First-principles data

According to DFT (LDA), a magnesium-for-sodium substitution (Mg(Na)) in Ba2H6LiNa (space group No. 123) (1 in 4) (remark: doubtful: it includes the strain energy of another functional's geometry) has a ΔE_sub of -0.15 eV.